According to an estimate of Eu²⁺'s light (r2SCAN+U ΔSCF and a learned potential's force constants), cubic K₂SiF₆ has an estimated width of Eu²⁺'s emission band at 300 K of 164 meV.